DFT results

According to r²SCAN, Zr6N7Br (P1) (close pair) (remark: doubtful: the cells may differ in a second way, such as a distortion that only some of them made, so their differences needn't come from the stated change) has an E(pair) − E(isolated defects) of -7.848 eV.

According to MS2, Cd3Zn5Se4Te4 (R3m) has a computed widest gap in the density of states around E_F of 0.298 eV and a computed gap between the highest occupied and lowest unoccupied levels of 0.298 eV.

At the LDA level, the Vac_La[0] defect (next to 2 Ag and 10 Si) in La2AgSi3 (Fmmm) (24-atom cell) shows an average DOS within approximately ±0.4 eV of the Fermi level of 0.444 states/eV per atom.

According to HSE06, a NdZnAsO(100) slab (P4/nmm) (4.0 Å film) (remark: doubtful: the run may have ended in a false, metastable or unconverged electronic or spin state) has a magnetization M of 0.8 Bohr magnetons per atom.